When interstitial H at the (-111) twin boundary in monoclinic HfO2 (charge -1, one solute atom per 1.32 nm²) is calculated with DD-PBE0 (remark: not checked against measurements; no finite-size charge correction; the two grains differ in potential), the interstitial segregation energy from bulk HfO$_2$ at the lowest-energy segregation site (negative if exothermic) is -1.62 eV.